Computed values

## Na2MnSn2S6 (C2/m)
r²SCAN shifted to the HSE06 gap results
calculated absorption onset relative to the band gap: 0.18 eV
direct absorption edge (α = 10 μm⁻¹): 3.78 eV
α_dir(589 nm): 1.8 per μm
photovoltaic efficiency limit of a 0.5 μm film from direct optical transitions: 19.1 %

## ZrNi2Ga3 (P6/mmm)
r2SCAN results
(ρλ)_max (worst transport axis): 14.7 ×10⁻¹⁶ Ω m²

## Hf2Pt9Sn (P4/mmm)
r2SCAN results
(ρλ)_max (worst transport axis): 80.0 ×10⁻¹⁶ Ω m²

## Hf3Pd12Al (P4/mmm)
r2SCAN results
bulk modulus: 191 GPa